First-principles data

Q: What does TASK on r²SCAN geometries give for Te-substituted diamond (Fd-3m, Te/(Te+C) = 1.56%, Te content 2.8×10²¹ cm⁻³) (periodic doping, neutral charge state, lattice vectors held at pristine r2SCAN values, 3m symmetry at the dopant, SOC off) (remark: not checked against measurements; another form is close in energy, and other methods may prefer it)?
A: The theoretical mean energy of the Te p level in the gap (above the valence band edge) is 3.59 eV, the theoretical bottom of the Te p level in the gap (above the valence band edge) is 3.08 eV, the theoretical top of the Te p level in the gap (above the valence band edge) is 3.82 eV, the filling of the Te p level in the gap is 100 % and the share on Te of the Te p level in the gap is 35 %.